Computed values

ωB97M-V//ωB97X-D3(BJ) gives the gas-phase dissociation CF2=CFCH=CH2⁻ → CH2CHCCF2⁻ + F (parent molecule: 1,1,2-trifluoro-1,3-butadiene) (remark: not checked against measurements) a ΔE_diss(0 K) of 3.11 eV.
ωB97M-V//ωB97X-D3(BJ) gives the gas-phase dissociation TiMeF2⁺ → TiF2 + CH3⁺ (remark: not checked against measurements) a ΔE_diss(0 K) of 4.08 eV.
ωB97M-V//ωB97X-D3(BJ) predicts that the gas-phase dissociation SiF4(NMe3)⁺ (in loosely held pieces) → SiF4⁺ + NMe3 (remark: not checked against measurements) has a ΔE_diss(0 K) of 7.54 eV.
ωB97M-V//ωB97X-D3(BJ) predicts that the gas-phase dissociation SiF2(NHMe)⁻ → SiF2⁻ + NHMe (remark: not checked against measurements) has a ΔE_diss(0 K) of 3.72 eV.
ωB97M-V//ωB97X-D3(BJ) predicts that the gas-phase dissociation Ti(OMe)3⁺ → Ti(OMe)2 + OCH3⁺ (rearranged) (remark: not checked against measurements) has a ΔE_diss(0 K) of 4.95 eV.
ωB97M-V//ωB97X-D3(BJ) gives FCN⁻(g) → CN(g) + F⁻(g) (parent molecule: cyanogen fluoride) (remark: not checked against measurements) a ΔE_diss(0 K) of 2.54 eV.
ωB97M-V//ωB97X-D3(BJ) predicts that the gas-phase dissociation SbEtCl2⁺ → SbCl2 + C2H5⁺ (remark: not checked against measurements) has a ΔE_diss(0 K) of 1.33 eV.
ωB97M-V//ωB97X-D3(BJ) predicts that the splitting of the free MnH⁺ molecular ion into a singly charged manganese cation and a neutral hydrogen atom (remark: not checked against measurements) has a ΔE_diss(0 K) of 2.03 eV.
ωB97M-V//ωB97X-D3(BJ) predicts that CrOCl2⁻(g) → CrCl2(g) + O⁻(g) (remark: not checked against measurements; unsure, as CCSD(T) disagrees) has a ΔE_diss(0 K) of 5.97 eV.
ωB97M-V//ωB97X-D3(BJ) gives the gas-phase dissociation Ru(C6H6)(chd)⁺ → Ru(C6H6)⁺ + chd (chd: 1,3-cyclohexadiene) (remark: not checked against measurements) a ΔE_diss(0 K) of 3.37 eV.
ωB97M-V//ωB97X-D3(BJ) predicts that the gas-phase dissociation Hdmpd⁺ → (CH3)2CCHCCH2⁺ + CH3 (parent molecule: 2,4-dimethyl-1,3-pentadiene) (remark: not checked against measurements) has a ΔE_diss(0 K) of 2.35 eV.
ωB97M-V//ωB97X-D3(BJ) gives the gas-phase dissociation SeBr(NH2)⁺ → Se(NH2)⁺ + Br (remark: not checked against measurements; spin-contaminated) a ΔE_diss(0 K) of 1.95 eV.
ωB97M-V//ωB97X-D3(BJ) gives the gas-phase dissociation RhMe3⁺ → RhMe2⁺ + CH3 (remark: not checked against measurements; a ground state's spin is unsure) a ΔE_diss(0 K) of 2.50 eV.
ωB97M-V//ωB97X-D3(BJ) predicts that the gas-phase dissociation AsH2(OSiMe3)⁺ → AsH2⁺ + OSiMe3 (remark: not checked against measurements) has a ΔE_diss(0 K) of 3.91 eV.
ωB97M-V//ωB97X-D3(BJ) predicts that the gas-phase dissociation CHFI2⁻ → CHI2⁻ + F (remark: not checked against measurements) has a ΔE_diss(0 K) of 3.79 eV.
ωB97M-V//ωB97X-D3(BJ) gives the reaction MoO2FCl⁺(g) → MoOFCl(g) + O⁺(g) (remark: not checked against measurements) a ΔE_diss(0 K) of 7.81 eV.
ωB97M-V//ωB97X-D3(BJ) predicts that the gas-phase dissociation SiCl2(NH2)2⁻ → SiCl2(NH2) + NH2⁻ (remark: not checked against measurements; the ion is at best metastable) has a ΔE_diss(0 K) of 3.94 eV.
ωB97M-V//ωB97X-D3(BJ) gives the gas-phase dissociation AlH(OiPr)⁺ → AlH + OiPr⁺ (rearranged) (remark: not checked against measurements) a ΔE_diss(0 K) of 2.32 eV.
ωB97M-V//ωB97X-D3(BJ) gives the splitting of the free YO⁺ molecular ion into a singly charged yttrium cation and a neutral oxygen atom (remark: not checked against measurements; a ground state's spin is unsure; spin-contaminated) a ΔE_diss(0 K) of 7.09 eV.
ωB97M-V//ωB97X-D3(BJ) predicts that the gas-phase dissociation AlH2(iPr)⁻ → AlH(iPr) + H⁻ (remark: not checked against measurements) has a ΔE_diss(0 K) of 3.05 eV.
ωB97M-V//ωB97X-D3(BJ) gives the gas-phase dissociation InH2Me⁺ → InH2⁺ + CH3 (remark: not checked against measurements) a ΔE_diss(0 K) of 0.69 eV.
ωB97M-V//ωB97X-D3(BJ) gives the gas-phase dissociation Pt(MeCp)⁻ (rearranged) → Pt + MeCp⁻ (remark: not checked against measurements; far from the other functionals; a ground state's spin is unsure) a ΔE_diss(0 K) of 2.17 eV.
ωB97M-V//ωB97X-D3(BJ) predicts that the gas-phase dissociation SbCl2(NHMe)⁻ → SbCl(NHMe)⁻ + Cl (remark: not checked against measurements) has a ΔE_diss(0 K) of 3.52 eV.
ωB97M-V//ωB97X-D3(BJ) predicts that the gas-phase dissociation SiF2(OEt)⁻ → SiF(OEt) + F⁻ (remark: not checked against measurements) has a ΔE_diss(0 K) of 3.14 eV.